DFT results

According to SOGGA, a neutral Ge vacancy (6-fold site) in TiNbGe [P-62m] (27-atom cell, from the pure elements) (remark: doubtful: it includes the strain energy of another functional's geometry) has a formation energy of 2.85 eV. According to DFT-r2SCAN, Ge-site Ag in L12 Ni<sub>3</sub>Ge [Pm-3m] (substitution level 1/8) has a substitution energy of 2.40 eV.